Computed values

* V5CoSi2 [P-4m2]: r2SCAN shear elastic modulus 124 GPa, Young's modulus 312 GPa
* In3ClF2 [P2_1/m]: r2SCAN+rVV10 shear elastic modulus 11 GPa, Young's modulus 28 GPa
* Ni5ZnGa2 [Cmmm]: r2SCAN shear elastic modulus 87 GPa, Young's modulus 226 GPa
* YBiHf2O8 [P1]: r2SCAN shear elastic modulus 77 GPa, Young's modulus 200 GPa
* Ca2PbTiO6 [Pmn2_1]: PBEsol shear elastic modulus 75 GPa, Young's modulus 194 GPa
* Ca2Hf3O8 [C2/m]: r2SCAN shear elastic modulus 55 GPa, Young's modulus 144 GPa
* InGaN2 [Pna2_1]: r2SCAN+rVV10 shear elastic modulus 79 GPa, Young's modulus 206 GPa
* Ca2SnS4 [Pnma]: r2SCAN shear elastic modulus 19 GPa, Young's modulus 49 GPa
* Ti5WOsB6 [C2/m]: r2SCAN shear elastic modulus 182 GPa, Young's modulus 442 GPa
* BaLaFe2O5 [P4/mmm]: r2SCAN shear elastic modulus 73 GPa, Young's modulus 187 GPa
* Hf9HgSn2 [P4_2/mmc]: r2SCAN shear elastic modulus 60 GPa, Young's modulus 153 GPa
* Hf6AgAu [P4/mmm]: r2SCAN shear elastic modulus 55 GPa, Young's modulus 143 GPa
* In3Sn4O12 [R3]: r2SCAN shear elastic modulus 60 GPa, Young's modulus 162 GPa
* TaV5C4 [C2/m]: r2SCAN shear elastic modulus 121 GPa, Young's modulus 312 GPa
* Sr2Cd2SbAsF2 [Pmma]: r2SCAN shear elastic modulus 25 GPa, Young's modulus 63 GPa
* Zr5Si3O [P6_3/mcm]: r2SCAN shear elastic modulus 105 GPa, Young's modulus 257 GPa